rhombohedral ordered In₀.₂Al₀.₈P₀.₆As₀.₄ in #160 was studied in DFT-PBE, where its formation energy from the elements equals -0.48 eV atom⁻¹. Within DFT-PBE, the (11-20) surface of trigonal ordered Mg₀.₅Zn₀.₅O in #156 (6.5 Å slab) is found to have a CBM depth below vacuum of 3.28 eV. Within DFT-PBEsol, a Sn_Al center in cubic ordered Al₀.₂₅Ga₀.₇₅As in #221 (site fraction 1/4) is found to have a substitutional energy of 0.36 eV. Within DFT-PBEsol, the (11-20) surface of hexagonal NaSnP in #186 (7.9 Å slab) is found to have a CBM depth below vacuum of 2.48 eV. The (10-11) surface of rhombohedral ordered Si₀.₅Sn₀.₅ in #166 (14.3-Å-thick slab passivated with hydrogen) was studied in DFT-PBE (remark: doubtful), where its electronic DOS in a window of about ±0.2 eV centered on the Fermi energy equals 0.046 states/eV per atom. A Vac_Sc⁰ center in trigonal ScGe₂SbTe₅ in #156 (36-atom simulation cell, with respect to the elemental phases) was studied in DFT-r2SCAN (remark: doubtful: it includes the strain energy of another functional's geometry), where its formation energy equals 4.95 eV. Within PBE+D3(BJ), a two-dimensional crystal of monoclinic Bi₂InSb₃Te₉ in #8 (thickness of 2 layers) is found to have a mean nearest-neighbour (NN) spacing of 3.009 angstrom, a separation of the outermost nuclei along the surface normal of 17.52 angstrom and an average layer spacing d_avg of 10.02 angstrom. Within MACE-MPA-0 (machine-learned potential), the (11-20) surface of TaSiC2 in R3m (6.4 Å film) is found to have an E_surf of 1.69 J m⁻².